Calculated properties

When Ce2GeCl2 in P-3m1 (at 2 GPa) is calculated with rev-vdW-DF2, the dilatation ΔV/V is -5.909 %.
When Ta2SrAs2O11 in Cm is calculated with PBEsol (remark: doubtful), the harmonic mean of the directional hole effective masses is 2.155 m₀.
When SnRh in P2_13 is calculated with HSE06, the DOS near E_F (about ±0.2 eV) is 0.177 states/eV per atom.
We ran r2SCAN+D3(BJ) on montroydite (mercury oxide) (remark: without LO-TO splitting) and found that its highest-frequency Γ mode without LO–TO splitting is 580 cm^-1.
When PtTaTe5 in Cmcm (+3% biaxial strain in the (010) plane) is calculated with rev-vdW-DF2, the DOS near E_F (about ±0.4 eV) is 0.355 states/eV per atom, the strain energy per atom is 21.24 meV/atom and the mean in-plane stress σ_∥ (positive = tensile) is 3.760 GPa.
When HgPbTe2 in C2/m (R-3m order) is calculated with OFR2, the DOS near E_F (about ±0.4 eV) is 0.339 states/eV per atom.
We ran SevenNet-0 (machine-learned potential) on Hg4Mg3Se7 in R3m (R3m order with 29% unlike pairs) and found that its total energy minus that of the R3m configuration in which 14% of pairs are unlike is 4.920 meV/atom.
We ran HSE06 on ZnCd4S5 in I-4m2 (-1.6% biaxial strain in the (001) plane) (remark: doubtful) and found that its k (589 nm) is 0.002.